{"compound": "tetragonal Pb2ZrHfO6", "space_group": "P4mm", "method": "MACE-MPA-0 (machine-learned potential)", "volume per atom [A^3/atom]": 14.9}
{"compound": "BaCuGaH6", "space_group": "F-43m", "method": "PBEsol", "N(E) within ~0.2 eV of E_F [states/eV per atom]": 0.125}
{"compound": "Cu3NbSe2S2", "space_group": "Cmm2", "method": "GLLB-SC", "theoretical direct band gap [eV]": 2.925}
{"compound": "hexagonal TaNbP2", "space_group": "P-6", "method": "PBEsol", "formation enthalpy [eV/atom]": -0.46}
{"compound": "tetragonal Ru2Si3", "space_group": "P-4c2", "system": "-0.75% biaxial strain in the (001) plane", "method": "HSE06@PBE", "theoretical VBM–CBM gap [eV]": 0.85, "experiment": "unstrained Ru2Si3 (tetragonal, P-4c2): band gap 0.44 eV (high-temperature phase, above 1200 K, high-temperature resistivity)"}
{"compound": "rhombohedral InGaAl2O6", "space_group": "R3", "method": "PBEsol", "formation enthalpy [eV/atom]": -2.44}
{"compound": "WMoS2Se2", "space_group": "Cm", "system": "-0.75% biaxial strain in the (100) plane", "method": "PET-OMAD-S+D3(BJ) (machine-learned potential)", "volume per atom [A^3/atom]": 17.4}
{"compound": "Au2HgInSn", "space_group": "P-6m2", "method": "MACE-MPA-0 (machine-learned potential)", "softest optical mode frequency at q = 0 (negative if unstable) [cm-1]": 20.74}
{"compound": "orthorhombic AlPN2", "space_group": "Pmma", "method": "rev-vdW-DF2", "formation enthalpy [eV/atom]": -0.20}
{"compound": "AlN (aluminium nitride)", "method": "PBE", "density [g cm⁻³]": 3.204, "nearest-neighbor distance averaged over all atoms [Å]": 1.901, "lattice parameter along the a axis [Å]": 3.128, "c-axis length [Å]": 5.014, "average Al-site bond length (4 nearest neighbors) [Å]": 1.904, "experiment": "density 3.23 g/cm³ (298 K), a = 3.11, c = 4.965 Å (cph)"}
{"compound": "trigonal Li3Ag3PAs", "space_group": "P3m1", "system": "pressure: 5 GPa", "method": "PBEsol", "N(E) within ~0.2 eV of E_F [states/eV per atom]": 0.055}
{"compound": "monoclinic In2GaAlAs3P", "space_group": "Cm", "system": "(001) in-plane biaxial strain of +2.4%", "method": "PBEsol", "d_max from P to its first coordination shell [Å]": 2.576, "strain along the (001) plane normal [%]": -2.036}
{"compound": "tetragonal BaRuO2S", "space_group": "P4/mmm", "method": "PBE", "remark": "doubtful", "net magnetization [μB per atom]": 0.42}
{"compound": "Pb2ScTaO6", "space_group": "Pmm2", "method": "LDA", "remark": "doubtful", "hole effective mass (harmonic mean over directions) [mₑ]": 0.536}
{"compound": "monoclinic In3AlN4", "space_group": "Pm", "method": "r2SCAN", "volume per atom [A^3/atom]": 14.2}
{"compound": "Dy3Co2PtIn3", "space_group": "P-62m", "method": "PBE", "formation enthalpy [eV/atom]": -0.50}